First-principles data

With r2SCAN+rVV10, we obtain for the band of the antisymmetric deformation of CH3 bonded to Si (6 modes per cell) at the reacting site after the step O-H* + SiMe3(NMe2) → O-SiMe3* + HNMe2 on O-terminated TiN(111) (a full O layer at the next N sites) with H on 1/3 of the O atoms (0.9 nm² per periodic cell) (remark: such values missed their lab check in r2SCAN+rVV10; an idealized termination; the product may have lower forms) a min. harmonic freq. in the band of 1418 cm-1 and a ν̃_harm of the band's highest-wavenumber component of 1467 cm-1.